Crystal & Symmetry & System & Functional & Result \\
\hline
TaMg2N3 & Cmc2_1 & temperature: 300 & Boltzmann equation in PET-MAD, on a structure that the potential relaxed and DFT didn't & isotropic average of the lattice thermal conductivity κl at 300 K from MLP-based BTE calculations 33.45 W/mK; lattice thermal conductivity (LTC) along the highest-LTC direction, MLFF-based BTE, 300 K 37.75 W/mK; κL along the lowest-κ direction at 300 K (MLIP, BTE) 29.91 W/mK; ratio of maximum to minimum directional lattice thermal conductivity at 300 K from the Boltzmann transport equation with a machine learning interatomic potential 1.26; isotropic average of κl at 300 K in the absence of isotopic disorder (MLFF-based Boltzmann transport calculation) 34.18 W/mK; phonon ⟨Γ/ω⟩ at 300 K (MLIP, BTE) 0.62 % \\
α-lithium boronitride & - & - & r²SCAN, harmonic & r2SCAN frequency of the lowest optical mode at Γ (negative values denote imaginary frequencies) 99 cm-1; r2SCAN maximum zone-center phonon frequency without the nonanalytic correction 1724 cm-1; ω_min at cell-doubling q-points (r2SCAN, negative if imaginary) -93 cm-1; largest imaginary phonon frequency (r2SCAN, given as negative, 0 if none) -93 cm-1; highest r2SCAN phonon frequency 1797 cm-1 \\
Cu2MgIn2S5 & C2221 & - & HSE06 & net magnetization 0.00 μB/atom \\
TiOF & P4/mmm & - & G₀W₀@r²SCAN & reduction in band dispersion at EF by G₀W₀ corrections to r²SCAN 8 %; width of the occupied bands in r²SCAN-based single-shot GW 2.52 eV; quasiparticle residue ZF at the Fermi surface in G₀W₀ starting from r2SCAN 0.533 \\